First-principles data

Q: What does DFT-r2SCAN give for Ti13Mo4Pt15N6 (Pm-3m, No. 221)?
A: The crystallographic density Dx is 12.96 g/cm³, the E_coh per atom is 6.19 eV/atom and the D(EF) is 0.519 per eV per atom.

Q: What does DFT-r2SCAN give for GaTi17O36 (Cmmm, No. 65)?
A: The crystallographic density Dx is 4.32 g/cm³ and the energy relative to competing phases is 35 meV per atom.

Q: What does DFT-r2SCAN give for PdZr8As4Te8 (R-3m, No. 166)?
A: The crystallographic density Dx is 6.74 g/cm³, the energy relative to competing phases is 21 meV per atom, the E_coh per atom is 4.90 eV/atom and the D(EF) is 0.42 per eV per atom.

Task: estimate the DFT-r2SCAN result for La4AlN3 (P4mm, No. 99).
Answer: crystallographic density Dx 6.22 g/cm³, energy relative to competing phases 21 meV per atom, E_coh per atom 5.46 eV/atom and D(EF) 0.33 per eV per atom

Q: What does r²SCAN+U give for AlMoO5 (C2/c, No. 15)?
A: The crystallographic density Dx is 3.57 g/cm³ and the energy relative to competing phases is 186 meV per atom.

Task: estimate the r²SCAN+rVV10 result for Sm3Cu3Sb4 (I-43d).
Answer: crystallographic density Dx 8.44 g/cm³ and energy relative to competing phases -13 meV per atom

Task: estimate the DFT-r2SCAN result for Co7GeN (F-43m, No. 216).
Answer: crystallographic density Dx 8.88 g/cm³, energy relative to competing phases 109 meV per atom, E_coh per atom 4.57 eV/atom and D(EF) 0.46 per eV per atom

Q: What does r²SCAN+rVV10 give for In3Si4S3 (P-3m1, No. 164)?
A: The crystallographic density Dx is 3.85 g/cm³, the energy relative to competing phases is 16 meV per atom and the E_coh per atom is 4.05 eV/atom.

Q: What does DFT-r2SCAN give for Ti3Ge (Cmcm, No. 63)?
A: The crystallographic density Dx is 5.38 g/cm³, the energy relative to competing phases is 61 meV per atom, the E_coh per atom is 4.91 eV/atom and the D(EF) is 0.96 per eV per atom.

Q: What does DFT-r2SCAN give for CaMg4Se5 (I4/m, No. 87)?
A: The crystallographic density Dx is 4.08 g/cm³, the energy relative to competing phases is 32 meV per atom and the E_coh per atom is 3.77 eV/atom.

Q: What does r²SCAN+rVV10 give for scandium(III) telluride (C2/m, No. 12)?
A: The crystallographic density Dx is 5.26 g/cm³, the E_coh per atom is 4.57 eV/atom and the D(EF) is 0.125 per eV per atom.
In the lab, Sc2Te3 (phase not stated) shows a density of 5.29 g/cm³ and a cohesive energy of 4.38 eV per atom (heats of formation).

Task: estimate the DFT-r2SCAN result for NaMg6AlGe3O13(OH)F (P-1, No. 2).
Answer: crystallographic density Dx 3.66 g/cm³, energy relative to competing phases 47 meV per atom and E_coh per atom 5.12 eV/atom